Task: estimate the r²SCAN+rVV10 result for orthorhombic BiBr<sub>2</sub>F (space group Cmcm, no. 63).
Answer: lowest optical vibration at Γ -32 cm⁻¹ and highest vibration at Γ, with the longitudinal shift 382 cm⁻¹

Q: What does r²SCAN+rVV10 give for rhombohedral KAsF<sub>6</sub> (space group R-3, no. 148)?
A: The lowest optical vibration at Γ is 60 cm⁻¹ and the highest vibration at Γ, with the longitudinal shift is 743 cm⁻¹.

Task: estimate the r²SCAN+rVV10 result for orthorhombic GeAsSe (space group Pnna, no. 52).
Answer: lowest optical vibration at Γ 26 cm⁻¹ and highest vibration at Γ, with the longitudinal shift 323 cm⁻¹

Task: estimate the r²SCAN+rVV10 result for orthorhombic Na<sub>5</sub>SbS<sub>4</sub>I<sub>2</sub> (space group Amm2, no. 38).
Answer: lowest optical vibration at Γ 41 cm⁻¹, highest vibration at Γ, with the longitudinal shift 396 cm⁻¹ and mean frequency of the polar vibrations 122 cm⁻¹

Task: estimate the r²SCAN+rVV10 result for triclinic LiI<sub>3</sub>·2H<sub>2</sub>O (space group P1, no. 1).
Answer: lowest optical vibration at Γ 40 cm⁻¹ and highest vibration at Γ, with the longitudinal shift 3710 cm⁻¹

Task: estimate the r²SCAN+rVV10 result for triclinic PbGa<sub>2</sub>GeS<sub>6</sub> (space group P1, no. 1).
Answer: lowest optical vibration at Γ 47 cm⁻¹, highest vibration at Γ, with the longitudinal shift 435 cm⁻¹ and mean frequency of the polar vibrations 63 cm⁻¹

Q: What does r2SCAN give for orthorhombic AgAlGe (space group Ama2, no. 40)?
A: The lowest optical vibration at Γ is 38 cm⁻¹ and the highest vibration at Γ, without the longitudinal shift is 202 cm⁻¹.

Q: What does r²SCAN+rVV10 give for orthorhombic K<sub>2</sub>HgTe<sub>2</sub> (space group Ibam, no. 72)?
A: The lowest optical vibration at Γ is 38 cm⁻¹ and the highest vibration at Γ, with the longitudinal shift is 150 cm⁻¹.

Task: estimate the r²SCAN+rVV10 result for K2TeI2Cl4 (space group C2/m).
Answer: lowest optical vibration at Γ 11 cm⁻¹ and highest vibration at Γ, with the longitudinal shift 283 cm⁻¹

Q: What does r²SCAN+rVV10 give for rhombohedral K<sub>4</sub>HgP<sub>2</sub> (space group R-3m, no. 166)?
A: The lowest optical vibration at Γ is 52 cm⁻¹ and the highest vibration at Γ, with the longitudinal shift is 365 cm⁻¹.

Task: estimate the r²SCAN+rVV10 result for hexagonal AgScS<sub>2</sub> (space group P6<sub>3</sub>mc, no. 186).
Answer: lowest optical vibration at Γ 27 cm⁻¹ and highest vibration at Γ, with the longitudinal shift 374 cm⁻¹

Task: estimate the r²SCAN+rVV10 result for cubic AlPO<sub>4</sub> (space group I-43d, no. 220).
Answer: lowest optical vibration at Γ 55 cm⁻¹ and highest vibration at Γ, with the longitudinal shift 1253 cm⁻¹

Task: estimate the r²SCAN+rVV10 result for NiGa2Se4 (space group I4/m).
Answer: lowest optical vibration at Γ 83 cm⁻¹, highest vibration at Γ, with the longitudinal shift 290 cm⁻¹ and polar coupling factor 1/ε∞ − 1/ε0 0.0229

Q: What does r²SCAN+rVV10 give for cubic PbF<sub>2</sub> (space group Fm-3m, no. 225)?
A: The lowest optical vibration at Γ is 115 cm⁻¹, the highest vibration at Γ, with the longitudinal shift is 333 cm⁻¹ and the least principal static permittivity is 26.89.

Q: What does r²SCAN+rVV10 give for KBi2CuS4 (space group C2/m)?
A: The lowest optical vibration at Γ is -7 cm⁻¹ and the highest vibration at Γ, with the longitudinal shift is 374 cm⁻¹.

Q: What does r²SCAN+rVV10 give for orthorhombic GeIBr (space group Pnma, no. 62)?
A: The lowest optical vibration at Γ is -9 cm⁻¹ and the highest vibration at Γ, with the longitudinal shift is 189 cm⁻¹.

Task: estimate the r²SCAN+rVV10 result for tetragonal CsCu<sub>6</sub>P<sub>2</sub> (space group P4/mmm, no. 123).
Answer: lowest optical vibration at Γ -25 cm⁻¹ and highest vibration at Γ, without the longitudinal shift 355 cm⁻¹

Task: estimate the r²SCAN+rVV10 result for trigonal BeAlF<sub>5</sub> (space group P321, no. 150).
Answer: lowest optical vibration at Γ 96 cm⁻¹ and highest vibration at Γ, with the longitudinal shift 979 cm⁻¹

Q: What does r2SCAN give for tetragonal Li<sub>6</sub>Ba<sub>2</sub>Cd (space group P4/mmm, no. 123)?
A: The lowest optical vibration at Γ is 24 cm⁻¹, the highest vibration at Γ, without the longitudinal shift is 349 cm⁻¹ and the frequency of Ba in step with its own copies is 55 cm⁻¹.

Q: What does r²SCAN+rVV10 give for Cs3Sc3Hf2S10 (space group Cm)?
A: The lowest optical vibration at Γ is 40 cm⁻¹ and the highest vibration at Γ, with the longitudinal shift is 369 cm⁻¹.

Task: estimate the r²SCAN+rVV10 result for rhombohedral K<sub>3</sub>Au<sub>3</sub>As<sub>2</sub> (space group R-3m, no. 166).
Answer: lowest optical vibration at Γ 44 cm⁻¹ and highest vibration at Γ, with the longitudinal shift 240 cm⁻¹

Task: estimate the r²SCAN+rVV10 result for cubic BeSO<sub>4</sub> (space group P-43n, no. 218).
Answer: lowest optical vibration at Γ 118 cm⁻¹ and highest vibration at Γ, with the longitudinal shift 1264 cm⁻¹

Q: What does r²SCAN+rVV10 give for tetragonal Cs<sub>2</sub>PbCl<sub>2</sub>F<sub>2</sub> (space group I4/mmm, no. 139)?
A: The lowest optical vibration at Γ is 28 cm⁻¹, the highest vibration at Γ, with the longitudinal shift is 274 cm⁻¹ and the mean frequency of the polar vibrations is 37 cm⁻¹.

Q: What does r2SCAN give for tetragonal Ti<sub>2</sub>Be (space group I4/mcm, no. 140)?
A: The lowest optical vibration at Γ is 207 cm⁻¹ and the highest vibration at Γ, without the longitudinal shift is 793 cm⁻¹.